We ran hybrid DFT (HSE06) on an interstitial H atom paired with P on the Si site (Hᵢ–P_Si) in β-silicon nitride (total spin moment of 0 μB in the 0 charge state and 1 μB in the -1 charge state) (remark: it has rearranged away from the named sites; one charge is never the lowest (negative U); from an extrapolated curve; such values missed their lab check) and found that its lattice relaxation energy in charge state -1, starting from the relaxed structure of charge state 0 is 1.73 eV and its Huang-Rhys parameter for charge state -1, from the relaxed geometry of charge state 0 is 44.
We ran DFT (r2SCAN) on a missing Hf atom (V_Hf) in monoclinic hafnium oxide (P2₁/c, no. 14) (μ_tot(q = -1) = 1 μB, μ_tot(q = -2) = 0 μB, q = -2 in a metastable atomic configuration) (remark: one charge is never the lowest (negative U); such values missed their lab check) and found that its lattice relaxation energy in charge state -2, starting from the relaxed structure of charge state -1 is 1.77 eV.
We ran hybrid DFT (HSE06) on a missing Zr atom (V_Zr) in monoclinic zirconia (P2₁/c, no. 14) (total spin moment of 1 μB in the -3 charge state and 0 μB in the -4 charge state) (remark: one charge is never the lowest (negative U); such values missed their lab check) and found that its lattice relaxation energy in charge state -3, starting from the relaxed structure of charge state -4 is 1.29 eV, its Huang-Rhys parameter for charge state -3, from the relaxed geometry of charge state -4 is 32, its effective vibrational energy ħΩ of the charge -3 state along the -3/-4 configuration coordinate is 36 meV, its lattice relaxation energy in charge state -4, starting from the relaxed structure of charge state -3 is 1.69 eV, its Huang-Rhys parameter for charge state -4, from the relaxed geometry of charge state -3 is 41 and its effective vibrational energy ħΩ of the charge -4 state along the -3/-4 configuration coordinate is 37 meV.
We ran DFT (r2SCAN) on an interstitial Ir atom (Irᵢ) in sapphire (alumina) (total spin moment of 1 μB in the +2 charge state and 0 μB in the +1 charge state) (remark: such values missed their lab check) and found that its lattice relaxation energy in charge state +2, starting from the relaxed structure of charge state +1 is 1.88 eV, its Huang-Rhys parameter for charge state +2, from the relaxed geometry of charge state +1 is 65, its effective vibrational energy ħΩ of the charge +2 state along the +2/+1 configuration coordinate is 24 meV, its lattice relaxation energy in charge state +1, starting from the relaxed structure of charge state +2 is 1.91 eV, its Huang-Rhys parameter for charge state +1, from the relaxed geometry of charge state +2 is 58 and its effective vibrational energy ħΩ of the charge +1 state along the +2/+1 configuration coordinate is 28 meV.
We ran DFT (r2SCAN) on an interstitial Ir atom (Irᵢ) in alpha-quartz silica (μ_tot(q = +3) = 0 μB, μ_tot(q = +2) = 1 μB, q = +2 in a metastable atomic configuration) (remark: a lower electronic state was found; an unsure charge correction; one charge would lose its carrier to a band; such values missed their lab check) and found that its lattice relaxation energy in charge state +3, starting from the relaxed structure of charge state +2 is 1.32 eV, its Huang-Rhys parameter for charge state +3, from the relaxed geometry of charge state +2 is 61, its effective vibrational energy ħΩ of the charge +3 state along the +3/+2 configuration coordinate is 17 meV, its lattice relaxation energy in charge state +2, starting from the relaxed structure of charge state +3 is 1.61 eV, its Huang-Rhys parameter for charge state +2, from the relaxed geometry of charge state +3 is 88 and its effective vibrational energy ħΩ of the charge +2 state along the +3/+2 configuration coordinate is 15 meV.
When O on the C site (O_C) in 4H-silicon carbide (cubic-like C lattice site (k), N↑ − N↓ = 1 at charge +1 and 0 at charge 0 (moments in μB), local-minimum but not lowest-energy structure at charge +1) is calculated with hybrid DFT (HSE06) (remark: such values missed their lab check), the lattice relaxation energy in charge state +1, starting from the relaxed structure of charge state 0 is 1.48 eV, the Huang-Rhys parameter for charge state +1, from the relaxed geometry of charge state 0 is 39, the effective vibrational energy ħΩ of the charge +1 state along the +1/0 configuration coordinate is 36 meV, the lattice relaxation energy in charge state 0, starting from the relaxed structure of charge state +1 is 0.45 eV, the Huang-Rhys parameter for charge state 0, from the relaxed geometry of charge state +1 is 11 and the effective vibrational energy ħΩ of the charge 0 state along the +1/0 configuration coordinate is 34 meV.
When a missing O atom paired with Mg on the Zn site (V_O–Mg_Zn) in InGaZnO₄ (IGZO) (P2/m, no. 10) (with an ordered cation distribution, O site with local environment 3 In + 1 Zn, mean neighbour distance 2.12 Å, net spin moment 1 μB when the charge is +1 and 0 μB when it is 0, in a metastable geometry when it is 0) is calculated with DFT (r2SCAN) (remark: one charge is never the lowest (negative U); the pair isn't bound at some charges; such values missed their lab check), the lattice relaxation energy in charge state +1, starting from the relaxed structure of charge state 0 is 0.84 eV, the Huang-Rhys parameter for charge state +1, from the relaxed geometry of charge state 0 is 36, the effective vibrational energy ħΩ of the charge +1 state along the +1/0 configuration coordinate is 18 meV, the lattice relaxation energy in charge state 0, starting from the relaxed structure of charge state +1 is 0.66 eV, the Huang-Rhys parameter for charge state 0, from the relaxed geometry of charge state +1 is 25 and the effective vibrational energy ħΩ of the charge 0 state along the +1/0 configuration coordinate is 19 meV.
When Co on Ga's site in wurtzite GaN (P63mc) (net spin 4 μB at charge 0 and 3 μB at charge -1) is calculated with HISS (remark: such values missed their lab check), the lattice relaxation energy in charge state 0, starting from the relaxed structure of charge state -1 is 0.58 eV, the Huang-Rhys parameter for charge state 0, from the relaxed geometry of charge state -1 is 8.0, the effective vibrational energy ħΩ of the charge 0 state along the 0/-1 configuration coordinate is 67 meV, the lattice relaxation energy in charge state -1, starting from the relaxed structure of charge state 0 is 0.58 eV, the Huang-Rhys parameter for charge state -1, from the relaxed geometry of charge state 0 is 8.3 and the effective vibrational energy ħΩ of the charge -1 state along the 0/-1 configuration coordinate is 65 meV.
When Co on Ge's site in diamond-cubic Ge (Fd-3m) (net spin 0 μB at charge +1 and 1 μB at charge 0) is calculated with hybrid DFT (HSE06) (remark: may be a broken-symmetry spin state; one charge would lose its carrier to a band; this level is far from its measurements; such values missed their lab check), the lattice relaxation energy in charge state +1, starting from the relaxed structure of charge state 0 is 0.03 eV, the Huang-Rhys parameter for charge state +1, from the relaxed geometry of charge state 0 is 1.7, the effective vibrational energy ħΩ of the charge +1 state along the +1/0 configuration coordinate is 18 meV, the lattice relaxation energy in charge state 0, starting from the relaxed structure of charge state +1 is 0.03 eV, the Huang-Rhys parameter for charge state 0, from the relaxed geometry of charge state +1 is 1.7 and the effective vibrational energy ħΩ of the charge 0 state along the +1/0 configuration coordinate is 19 meV.
We ran DFT (r2SCAN) on an oxygen divacancy (V_O–V_O) in β-gallium oxide (on O bonded to 3 Ga at 1.91 Å on average and O bonded to 3 Ga at 1.87 Å on average, magnetization 0 μB per cell at charge +2 and 1 μB per cell at charge +1) (remark: one charge is never the lowest (negative U); from an extrapolated curve; such values missed their lab check) and found that its lattice relaxation energy in charge state +1, starting from the relaxed structure of charge state +2 is 1.15 eV and its Huang-Rhys parameter for charge state +1, from the relaxed geometry of charge state +2 is 51.
When an interstitial O atom paired with Se at a substitutional site (Oᵢ–Se_Si) in Si (silicon) (total spin moment of 1 μB in the +1 charge state and 0 μB in the 0 charge state) is calculated with HISS (remark: such values missed their lab check), the lattice relaxation energy in charge state +1, starting from the relaxed structure of charge state 0 is 0.05 eV, the Huang-Rhys parameter for charge state +1, from the relaxed geometry of charge state 0 is 2.7, the effective vibrational energy ħΩ of the charge +1 state along the +1/0 configuration coordinate is 18 meV, the lattice relaxation energy in charge state 0, starting from the relaxed structure of charge state +1 is 0.05 eV, the Huang-Rhys parameter for charge state 0, from the relaxed geometry of charge state +1 is 4.6 and the effective vibrational energy ħΩ of the charge 0 state along the +1/0 configuration coordinate is 11 meV.
We ran DD-r2SCAN on Li on the Zn site (Li_Zn) in ZnO (zinc oxide) (total spin moment of 1 μB in the 0 charge state and 0 μB in the -1 charge state) (remark: this level is far from its measurements; from an extrapolated curve; such values missed their lab check) and found that its lattice relaxation energy in charge state 0, starting from the relaxed structure of charge state -1 is 0.87 eV and its Huang-Rhys parameter for charge state 0, from the relaxed geometry of charge state -1 is 30.
We ran hybrid DFT (HSE06) on a missing As atom (V_As) in GaAs (gallium arsenide) (total spin moment of 0 μB in the +3 charge state and 1 μB in the +2 charge state) (remark: one charge is never the lowest (negative U); such values missed their lab check) and found that its lattice relaxation energy in charge state +3, starting from the relaxed structure of charge state +2 is 0.45 eV, its Huang-Rhys parameter for charge state +3, from the relaxed geometry of charge state +2 is 35, its effective vibrational energy ħΩ of the charge +3 state along the +3/+2 configuration coordinate is 12 meV, its lattice relaxation energy in charge state +2, starting from the relaxed structure of charge state +3 is 0.34 eV, its Huang-Rhys parameter for charge state +2, from the relaxed geometry of charge state +3 is 29 and its effective vibrational energy ħΩ of the charge +2 state along the +3/+2 configuration coordinate is 11 meV.